{"formula": "MnFeP4", "sg": "P2/m", "xc": "DFT (r2SCAN)", "largest atomic magnetic moment [μ_B]": 1.21, "abs((N_↑ − N_↓)/(N_↑ + N_↓)) at E_F [%]": 100}